DFT results

| compound | space group | case | method | remark | result |
|---|---|---|---|---|---|
| LaCaSiPS6 | R3 | - | DFT-r2SCAN | - | atomic volume 26.0 Å³/atom |
| Rh2Sr3O9 | R-3c | (01-12) facet | DFT-r2SCAN | - | ionization energy 6.30 eV |
| Os5Ga2Si6 | I4122 | (112) surface | r²SCAN+rVV10 | may be polar | surface energy 2.55 J/m^2 |
| Hf2Ta4C5 | C2/m | neutral C vacancy | DFT-r2SCAN | - | E_f(VX) for the most electronegative element X 2.24 eV; vacancy-induced change in total magnetic moment 0.00 μ_B |
| Al4Zn4Mg3Cu5LiSe16 | P1 | - | DFT-r2SCAN | - | shear modulus 27 GPa; modulus of elasticity 71 GPa |
| RbCu9MgMnSb4S13 | C2 | - | DFT-HSE06 | - | atomic volume 21.2 Å³/atom |
| GaSr3N3 | P63/m | (10-12) facet | r²SCAN+rVV10 | - | surface energy 0.93 J/m^2 |
| Ga3SbCl6 | P21 | - | r²SCAN+rVV10 | - | bulk modulus 10 GPa |
| BiAc3S3 | P213 | - | r²SCAN+rVV10 | - | bulk modulus 56 GPa |
| ZrNi2Sb | P63/mmc | compare: mixture | DFT (LDA) | - | V_LDA 15.09 Å³/atom; LDA formation energy -0.633 eV atom⁻¹ |
| RbSbTeSe | R3m | - | r²SCAN+rVV10 | - | formation energy from the elements -0.69 eV atom⁻¹ |
| PtMg5Ca18O24 | P-1 | compare: mixture | RPBE | - | V_RPBE 13.67 Å³/atom; ΔEf (RPBE) -2.514 eV atom⁻¹ |
| SiBCP | P3m1 | H interstitial defect (H_i) | r²SCAN+rVV10, against HSE06's band edges | - | donor depth below Ec 1.09 eV; acceptor charge transition level referenced to the VBM 0.37 eV; deepest defect level measured from the nearest band edge 0.37 eV; formation energy of interstitial H⁺ with the Fermi level at the valence band maximum 2.22 eV |
| BeCN2 | I4122 | - | DFT-r2SCAN | - | formation energy from the elements -0.17 eV atom⁻¹ |
| CsVO2Cl2 | Pnma | - | r²SCAN+rVV10 | - | magnetic moment 0.00 μB/atom |
| InAgSi2As4 | I-4 | - | r²SCAN+rVV10 | - | bulk modulus 73 GPa |